Simulation summary

According to DFT-r2SCAN, Cd on Ge's site in rutile GeO2 [P42/mnm] (net spin 1 μB at charge -1 and 0 μB at charge -2) (remark: such values missed their lab check) has an emission width at 0 K (electron capture at charge -1) of 0.55 eV. At the DFT-HSE06 level, the (F_N–S_N) defect complex in wurtzite gallium nitride [P6₃mc, #186] (net spin moment: 1 μB for charge +2, 0 μB for charge +1) (remark: one charge is never the lowest (negative U); the pair isn't bound at some charges; such values missed their lab check) shows an emission width at 0 K (electron capture at charge +2) of 0.41 eV and an emission width at 0 K (hole capture at charge +1) of 0.43 eV. At the DD-r2SCAN level, the point defect Niᵢ in α-alumina (net spin moment: 1 μB for charge +3, 2 μB for charge +2) (remark: such values missed their lab check) shows an emission width at 0 K (electron capture at charge +3) of 0.87 eV. According to HISS, the point defect C_O in baddeleyite (zirconia) (at the O site with 4 Zr neighbors (average distance 2.21 Å), spin moment 1 μB in the -1 charge state and 0 μB in the -2 charge state) (remark: one charge is never the lowest (negative U); the host also self-traps holes; such values missed their lab check) has an emission width at 0 K (hole capture at charge -2) of 0.54 eV.